{"compound": "low-density amorphous structure of InGaZnO4 at 5.53 grams per cubic centimetre", "system": "In atom (neighbours O at 2.08, 2.16, 2.21, 2.25, 2.25 and 2.35 Å; nearest metal Ga at 3.09 Å; 4.0 Å from the defect) at an O vacancy with one H 2.1 Å away (charge 0; as H on metal; the missing O was bonded to 2 In and 1 Zn; the metals nearest to the vacant site are In at 2.1 Å, In at 2.1 Å, Zn at 2.4 Å, Zn at 3.6 Å and Zn at 3.6 Å)", "method": "r2SCAN meta-GGA", "remark": "not checked against measurements; a learned potential made the glass; the structure isn't a minimum in HSE06; it may ionize in a larger cell; this method's Ga and In couplings were 30 to 70% too small in two measured radicals; the isotropic part lacks core polarization; this form is never the stable one in HSE06", "A_iso(¹¹⁵In) [MHz]": 73.0, "principal ¹¹⁵In hyperfine coupling constant of least magnitude [MHz]": 72.7, "principal ¹¹⁵In hyperfine coupling constant of intermediate magnitude [MHz]": 73.0, "largest-magnitude eigenvalue of the In-115 hyperfine matrix [MHz]": 73.2}